crystal & case & functional & remark & result \\
\hline
Sc in place of Al paired with a vacancy of N at the 180° domain wall on (21-30) in wurtzite AlN & an IDB* with a kink every 2½ cells, whose step moves those kinks, charge +1, defect at (0.333, 0.667, 0) and (0.333, 0.667, 0.5) of the non-polar parent's cell, one defect per 82 Å² of wall & r²SCAN on r²SCAN+rVV10 geometries & not checked against measurements; uncorrected for its images' field, which can attract the wall & barrier for the wall to step through the defect (easier direction) 0.605 eV; barrier for the wall to step through the defect (harder direction) 0.623 eV; highest overall climb for the wall to pass the defect (easier direction) 1.241 eV; highest overall climb for the wall to pass the defect (harder direction) 1.581 eV \\
hydrogen ion (proton) bound to O at the 180° ferroelectric domain wall on (010) in polar orthorhombic (Pca2₁) Hf0.5Zr0.5O2 & with the tetragonal pattern reversed and the polar layers in register, which is locally Pbca, cations ordered in planes that alternate along c, charge +1, defect at (0.25, 0.75, 0.25) of the non-polar parent's cell, 3-fold O site, one defect per 53 Å² of wall, wall moving with oxygen crossing the cation plane & r²SCAN+rVV10 & not checked against measurements; uncorrected for its images' field, which can attract the wall & barrier for the wall to step through the defect (easier direction) 0.709 eV; barrier for the wall to step through the defect (harder direction) 0.757 eV; highest overall climb for the wall to pass the defect (easier direction) 0.830 eV; highest overall climb for the wall to pass the defect (harder direction) 0.847 eV \\
Ti_Zr at the 180° domain wall on (010) in polar orthorhombic ZrO2 (space group Pca2_1) & with the tetragonal pattern reversed and the polar layers in register, which is locally Pbca, charge 0, defect at (0, 0, 0) of the non-polar parent's cell, one defect per 54 Å² of wall, wall moving with oxygen crossing the cation plane & LDA on r²SCAN+rVV10 geometries & not checked against measurements & barrier for the wall to step through the defect (easier direction) 0.578 eV; barrier for the wall to step through the defect (harder direction) 0.612 eV; highest overall climb for the wall to pass the defect (easier direction) 0.738 eV; highest overall climb for the wall to pass the defect (harder direction) 0.744 eV; barrier for the same area of wall without the defect 0.690 eV \\
Y substituting for Zr paired with an O vacancy at the 180° domain wall on (010) in polar orthorhombic (Pca2₁) ZrO2 & with the tetragonal pattern reversed and the polar layers in register, which is locally Pbca, charge +1, defect at (0, 0, 0) and (0.25, -0.25, -0.25) of the non-polar parent's cell, 3-fold O site, one defect per 54 Å² of wall, wall moving with oxygen crossing the cation plane & r²SCAN on r²SCAN+rVV10 geometries & not checked against measurements; the defect partly reverses its neighbours; the defect changes its form as the wall passes; a layer can be half reversed, so the wall's places are only nominal; a lower path may be missing; uncorrected for its images' field, which can attract the wall & barrier for the wall to step through the defect (easier direction) 1.008 eV; barrier for the wall to step through the defect (harder direction) 1.227 eV; highest overall climb for the wall to pass the defect (easier direction) 1.283 eV; highest overall climb for the wall to pass the defect (harder direction) 1.420 eV \\
Er_Hf at the 180° domain wall on (010) in polar orthorhombic Hf0.5Zr0.5O2 (space group Pca2_1) & with the tetragonal pattern reversed and the polar layers in register, which is locally Pbca, cations ordered in planes that alternate along c, charge -1, defect at (0, 0, 0) of the non-polar parent's cell, one defect per 53 Å² of wall, wall moving with oxygen crossing the cation plane & r²SCAN+rVV10 & not checked against measurements; uncorrected for its images' field, which can attract the wall & barrier for the wall to step through the defect (easier direction) 0.822 eV; barrier for the wall to step through the defect (harder direction) 0.861 eV; highest overall climb for the wall to pass the defect (easier direction) 0.822 eV; highest overall climb for the wall to pass the defect (harder direction) 0.861 eV \\
Zr_Hf at the 180° domain wall on (100) in polar orthorhombic Hf0.5Zr0.5O2 (space group Pca2_1) & with the tetragonal pattern kept and the polar layers in register, cations ordered in planes that alternate along c, charge 0, defect at (0, 0, 0) of the non-polar parent's cell, one defect per 51 Å² of wall, wall moving with oxygen staying in its cation tetrahedron & PBEsol on r²SCAN+rVV10 geometries & not checked against measurements; the fixed cell favours places midway through a step; depends on the cell's width & barrier for the wall to step through the defect (easier direction) 0.245 eV; barrier for the wall to step through the defect (harder direction) 0.245 eV; highest overall climb for the wall to pass the defect (easier direction) 0.301 eV; highest overall climb for the wall to pass the defect (harder direction) 0.301 eV \\
Nb_Ti at the 180° (100) domain wall in tetragonal BaTiO3 & with a and b clamped to SrTiO3, charge +1, defect at (0.5, 0.5, 0.5) of the non-polar parent's cell, one defect per 65 Å² of wall, wall moving held flat & PBEsol on r²SCAN+rVV10 geometries & not checked against measurements; uncorrected for its images' field, which can attract the wall & barrier for the wall to step through the defect (easier direction) 0.229 eV; barrier for the wall to step through the defect (harder direction) 0.229 eV; highest overall climb for the wall to pass the defect (easier direction) 0.311 eV; highest overall climb for the wall to pass the defect (harder direction) 0.311 eV \\
Zr replacing Al at the 180° (11-20) DW in wurtzite-phase AlN & the armchair inversion boundary, charge +1, one defect per 107 Å² of wall, wall moving held flat & PBEsol on r²SCAN+rVV10 geometries & not checked against measurements; uncorrected for its images' field, which can attract the wall & barrier for the wall to step through the defect (easier direction) 1.587 eV; barrier for the wall to step through the defect (harder direction) 1.587 eV; highest overall climb for the wall to pass the defect (easier direction) 1.949 eV; highest overall climb for the wall to pass the defect (harder direction) 1.949 eV \\
Nd replacing Al at the 180° (10-10) DW in wurtzite-phase AlN & the zigzag inversion boundary IDB*, charge 0, one defect per 93 Å² of wall, wall moving held flat & LDA on r²SCAN+rVV10 geometries & not checked against measurements & barrier for the wall to step through the defect (easier direction) 3.219 eV; barrier for the wall to step through the defect (harder direction) 3.297 eV; highest overall climb for the wall to pass the defect (easier direction) 3.322 eV; highest overall climb for the wall to pass the defect (harder direction) 3.357 eV; barrier for the same area of wall without the defect 2.976 eV \\
wurtzite AlN with a nitrogen vacancy at a 180° domain wall on the (21-30) plane & an IDB* with a kink every 2½ cells, whose step moves those kinks, charge +1, one defect per 123 Å² of wall & r²SCAN on r²SCAN+rVV10 geometries & not checked against measurements; uncorrected for its images' field, which can attract the wall & barrier for the wall to step through the defect (easier direction) 0.928 eV; barrier for the wall to step through the defect (harder direction) 0.930 eV; highest overall climb for the wall to pass the defect (easier direction) 1.748 eV; highest overall climb for the wall to pass the defect (harder direction) 1.748 eV \\
vacancy of O at the 180° domain wall on (11-20) in R3c LiNbO3 & the Y wall, charge +2, defect at (0.875, 0.25, 0.625) of the non-polar parent's rhombohedral cell, one defect per 82 Å² of wall & r²SCAN on r²SCAN+rVV10 geometries & not checked against measurements; uncorrected for its images' field, which can attract the wall & barrier for the wall to step through the defect (easier direction) 0.016 eV; barrier for the wall to step through the defect (harder direction) 0.055 eV; highest overall climb for the wall to pass the defect (easier direction) 0.359 eV; highest overall climb for the wall to pass the defect (harder direction) 0.385 eV \\
Al substituting for Zr paired with an O vacancy at the 180° domain wall on (010) in polar orthorhombic (Pca2₁) ZrO2 & with the tetragonal pattern reversed and the polar layers in register, which is locally Pbca, charge +1, defect at (0, 0, 0) and (0.25, -0.25, 0.25) of the non-polar parent's cell, 3-fold O site, one defect per 54 Å² of wall, wall moving with oxygen crossing the cation plane & HSE06 on r²SCAN+rVV10 geometries & not checked against measurements; a lower path may be missing; uncorrected for its images' field, which can attract the wall & barrier for the wall to step through the defect (easier direction) 0.895 eV; barrier for the wall to step through the defect (harder direction) 0.980 eV; highest overall climb for the wall to pass the defect (easier direction) 1.016 eV; highest overall climb for the wall to pass the defect (harder direction) 1.017 eV \\
N_O at the 180° domain wall on (100) in polar orthorhombic HfO2 (space group Pca2_1) & with the tetragonal pattern reversed and the polar layers in register, charge -1, defect at (0.25, 0.25, 0.25) of the non-polar parent's cell, 4-fold O site, one defect per 51 Å² of wall, wall moving with oxygen crossing the cation plane & r²SCAN on r²SCAN+rVV10 geometries & not checked against measurements; uncorrected for its images' field, which can attract the wall & barrier for the wall to step through the defect (easier direction) 0.047 eV; barrier for the wall to step through the defect (harder direction) 0.183 eV; highest overall climb for the wall to pass the defect (easier direction) 0.252 eV; highest overall climb for the wall to pass the defect (harder direction) 0.253 eV \\
Sm in place of Hf at the 180° domain wall on (010) in polar orthorhombic (Pca21) Hf0.5Zr0.5O2 & with the tetragonal pattern reversed and the polar layers in register, which is locally Pbca, cations ordered in planes that alternate along c, charge -1, defect at (0, 0, 0) of the non-polar parent's cell, one defect per 53 Å² of wall, wall moving with oxygen crossing the cation plane & r²SCAN on r²SCAN+rVV10 geometries & not checked against measurements; uncorrected for its images' field, which can attract the wall & barrier for the wall to step through the defect (easier direction) 0.848 eV; barrier for the wall to step through the defect (harder direction) 0.904 eV; highest overall climb for the wall to pass the defect (easier direction) 0.849 eV; highest overall climb for the wall to pass the defect (harder direction) 0.909 eV \\
La in place of Hf paired with a vacancy of O at the 180° domain wall on (010) in polar orthorhombic (Pca21) Hf0.5Zr0.5O2 & with the tetragonal pattern reversed and the polar layers in register, which is locally Pbca, cations ordered in planes that alternate along c, charge +1, defect at (0, 0, 0) and (0.25, -0.25, 0.25) of the non-polar parent's cell, 3-fold O site, one defect per 53 Å² of wall, wall moving with oxygen crossing the cation plane & r²SCAN+rVV10 & not checked against measurements; the defect's form is only metastable; uncorrected for its images' field, which can attract the wall & barrier for the wall to step through the defect (easier direction) 0.712 eV; barrier for the wall to step through the defect (harder direction) 0.910 eV; highest overall climb for the wall to pass the defect (easier direction) 0.922 eV; highest overall climb for the wall to pass the defect (harder direction) 0.992 eV \\
Ga replacing Zn at the 180° (11-20) DW in wurtzite-phase ZnO & the armchair inversion boundary, charge +1, one defect per 116 Å² of wall, wall moving held flat & LDA on r²SCAN+rVV10 geometries & not checked against measurements; uncorrected for its images' field, which can attract the wall & barrier for the wall to step through the defect (easier direction) 1.030 eV; barrier for the wall to step through the defect (harder direction) 1.030 eV; highest overall climb for the wall to pass the defect (easier direction) 1.073 eV; highest overall climb for the wall to pass the defect (harder direction) 1.074 eV \\